Simulation summary

Compound  Symmetry  Functional  Remark  Result
BiAuKCs  Ama2  r2SCAN meta-GGA  doubtful  hole mass (harmonic mean over directions) 1.099 m_e
aluminum monoxycarbide  R-3m  r2SCAN meta-GGA  -  hole mass (harmonic mean over directions) 0.621 m_e; energy relative to the P-4m2 structure -18.99 meV/atom
Bi2TeO6  Ccce  DFT-LDA  -  hole mass (harmonic mean over directions) 1.811 m_e
ZrMg2SO3  Cm  DFT-LDA  doubtful  hole mass (harmonic mean over directions) 0.748 m_e
HfCdMg5O8  Immm  r2SCAN meta-GGA  doubtful: two programs disagree under PBEsol  hole mass (harmonic mean over directions) 1.540 m_e
MgFr2H4  I4/mmm  DFT (PBEsol)  -  hole mass (harmonic mean over directions) 0.820 m_e; shear modulus (Hill average) 13.48 GPa; Young's modulus (Hill average) 32.04 GPa; elastic constant C11 37.87 GPa; elastic constant C12 11.91 GPa
AlZnScO4  Imma  r2SCAN meta-GGA  doubtful  hole mass (harmonic mean over directions) 1.158 m_e
LaCaNS  R3m  MGGAC  doubtful  hole mass (harmonic mean over directions) 2.815 m_e
MgSrTe2  R-3m  DFT (PBEsol)  -  hole mass (harmonic mean over directions) 0.290 m_e; shear modulus (Hill average) 23.22 GPa; Young's modulus (Hill average) 58.86 GPa; elastic constant C11 69.67 GPa; elastic constant C12 26.77 GPa
Ga2AlInS6  Cm  r2SCAN meta-GGA  doubtful  hole mass (harmonic mean over directions) 0.862 m_e
La3Si2N3O4  I-4m2  r2SCAN+D3(BJ)-ATM  -  hole mass (harmonic mean over directions) 1.063 m_e
Cs2PbSe2O8  R-3m  rVV10  -  hole mass (harmonic mean over directions) 2.777 m_e
InAgCa2Te4  I-42m  DFT-LDA  -  hole mass (harmonic mean over directions) 1.364 m_e; elastic constant C11 39.12 GPa; elastic constant C12 35.99 GPa; elastic constant C13 34.01 GPa; elastic constant C33 49.24 GPa
AuLiSrGeS2Se2  P1  AM05  -  hole mass (harmonic mean over directions) 0.453 m_e
MgBaB2O5  C2  HSE12s  doubtful  hole mass (harmonic mean over directions) 2.827 m_e
KCu2VO4  I-42m  r2SCAN meta-GGA  -  hole mass (harmonic mean over directions) 1.081 m_e